DFT results

Task: estimate the HSE06 on r2SCAN+rVV10 geometries result for wz-GaN with Ge and compensating vacancies on 6.25% and 2.08% of the cation lattice sites, respectively (unstressed, one Ga44Ge3N48 SQS, uniform polarity inversion across the flat-layer hexagonal state) (remark: not checked against measurements).
Answer: ferroelectric switching barrier 452.3 meV per formula unit

Q: What does RPBE-D3//r2SCAN+rVV10 give for GaMe adsorbed on α-cristobalite SiO2(101) with 4.9 single silanols per nm² (non-dissociative adsorption, θ = 0.61 nm⁻²) (remark: the same calculation in r2SCAN+rVV10 missed its lab check; at best metastable, as a reacted form is lower in r2SCAN+rVV10)?
A: The ΔE_ads (negative means binding) is -0.53 eV.